Computed values

| Formula | Symmetry | Functional | Remark | Result |
|---|---|---|---|---|
| monoclinic Cd2Ge3O8 | C2/m | DFT-r2SCAN | - | formation energy -1.69 eV per atom |
| orthorhombic Ge2Te2S | Cmc21 | r²SCAN+rVV10 | - | interband ε2 (3 eV) 20; interband ε2 (5 eV) 6.8 |
| tetragonal NbHf2Te2 | I4/mmm | r²SCAN+rVV10 | - | colour CIELAB (L*) 70; colour CIELAB (a*) -1; colour CIELAB (b*) -1; colour CIELAB (C*) 1 |
| hexagonal Nb9Co2S6 | P-62m | DFT-r2SCAN | - | formation energy -0.87 eV per atom |
| tetragonal RbNiC2N2Br | I4/mmm | DFT-r2SCAN | - | field gradient Vzz (Rb) 3.86 ×10²¹ V/m²; field gradient's asymmetry (Rb) 0.00; quadrupole coupling size (Rb) 12.5 MHz; highest NQR line (Rb) 6.24 MHz; field gradient Vzz (C) -5.47 ×10²¹ V/m²; field gradient's asymmetry (C) 0.08 |
| monoclinic Yb3Li4Ge2N6 | C2/m | DFT-r2SCAN | - | formation energy -0.76 eV per atom |
| tetragonal GaPt3Ac2Si4 | P-4m2 | DFT-r2SCAN | - | electrons per atom (filled shells, Ga 4s) 1.0; band centre from the Fermi level (filled shells, Ga 4s) -6.99 eV; electrons per atom (filled shells, Ga 4p) 2.1; band centre from the Fermi level (filled shells, Ga 4p) -4.56 eV; electrons per atom (filled shells, Si 3p) 2.7; band centre from the Fermi level (filled shells, Si 3p) -3.79 eV |
| cubic InCu2Dy | Fm-3m | DFT-r2SCAN | metallic, and in good metals electrons carry most of the heat | electronic thermal conductivity by Wiedemann Franz at 300 K 44 W/(m K); bulk over shear modulus 2.16; longitudinal sound speed 4.07 km/s; transverse sound speed 2.18 km/s; mean sound speed 2.43 km/s; Debye temperature 278 K; minimum lattice thermal conductivity 0.69 W/(m K) |